Calculated properties

When polar orthorhombic ZrO₂ (space group Pca2₁) ((001) film, biaxial strain ε = -3%, uniform switching, spacer layer becoming polar and polar layer becoming spacer) is calculated with r2SCAN+rVV10 (remark: not checked against measurements), the polarization switching barrier is 49.2 meV per formula unit and the spontaneous polarization Ps (half the switched charge along c) is 64.3 μC/cm².
We ran r2SCAN on Mg-doped polar orthorhombic ZrO₂ (Pca2₁) with Mg on 3.12% of cation sites and charge-compensating vacancies on 1.56% of O sites ((001) layer under equibiaxial strain of -1%, one Zr₃₁MgO₆₃ special quasi-random cell, domain-wall-free switching with interchange of spacer and polar sublayers) (remark: not checked against measurements) and found that its polarization switching barrier is 42.7 meV per formula unit, its relative energy of the reversed state (initial state = 0, dopants not redistributed) is 21.6 meV per formula unit and its spontaneous polarization Ps (half the switched charge along c) is 51.1 μC/cm².
We ran LDA on defective WZ Al₀.₈₃Sc₀.₁₇N ([V_cation] = 2.08% of cation sites, [V_N] = 2.08% of N sites, mutually compensating) (unstressed, one Al₃₉Sc₈N₄₇ SQS, uniform polarity inversion across the flat-layer hexagonal state) (remark: not checked against measurements) and found that its polarization switching barrier is 82.2 meV per formula unit and its relative energy of the reversed state (initial state = 0, dopants not redistributed) is 2.3 meV per formula unit.
We ran PBEsol on Gd-doped polar orthorhombic ZrO₂ (Pca2₁) with Gd on 6.25% of cation sites and charge-compensating vacancies on 1.56% of O sites ((001)-oriented film at +1% epitaxial strain, biaxial, one Zr₃₀Gd₂O₆₃ special quasirandom structure, uniform switching through the t-phase) (remark: not checked against measurements) and found that its polarization switching barrier is 27.6 meV per formula unit, its relative energy of the reversed state (initial state = 0, dopants not redistributed) is 13.3 meV per formula unit and its spontaneous polarization Ps (half the switched charge along c) is 45.8 μC/cm².
We ran PBEsol on vacancy-compensated Be-doped wurtzite GaN (Be on 6.25% of cation sites, vacancies on 2.08% of N sites) (unstressed, one Ga₄₅Be₃N₄₇ SQS, uniform polarity inversion across the flat-layer hexagonal state) (remark: not checked against measurements) and found that its polarization switching barrier is 425.7 meV per formula unit, its relative energy of the reversed state (initial state = 0, dopants not redistributed) is 17.6 meV per formula unit and its spontaneous polarization Ps (half the switched charge along c) is 132.8 μC/cm².
We ran HSE06 on r2SCAN+rVV10 geometries on Y/Ta co-substituted Pca2₁ Hf₀.₅Zr₀.₅O₂ (Y on 6.25% of cation sites, Ta on 6.25% of cation sites) (fully relaxed, one Hf₁₄Zr₁₄Y₂Ta₂O₆₄ SQS, uniform switching through the tetragonal P4_2/nmc structure) (remark: not checked against measurements) and found that its polarization switching barrier is 50.6 meV per formula unit.
We ran HSE06 on r2SCAN+rVV10 geometries on Y-doped polar orthorhombic ZrO₂ (Pca2₁) with Y on 6.25% of cation sites and charge-compensating vacancies on 1.56% of O sites ((111) film, equibiaxial strain +2%, one SQS realization (Zr₃₀Y₂O₆₃), lowest unconstrained path found for polarization switching in 32 f.u.) (remark: not checked against measurements) and found that its polarization switching barrier is 7.8 meV per formula unit.
We ran r2SCAN on Hf₀.₅Zr₀.₅O₂ in the polar orthorhombic Pca2_1 structure with Y replacing 6.25% and Ga replacing 6.25% of the cations, charge-balanced by vacancies on 3.12% of the O sites (0 GPa, one Hf₁₄Zr₁₄Y₂Ga₂O₆₂ quasirandom supercell, lowest of the unconstrained ferroelectric switching paths found, 32 formula units) (remark: not checked against measurements) and found that its polarization switching barrier is 40.1 meV per formula unit.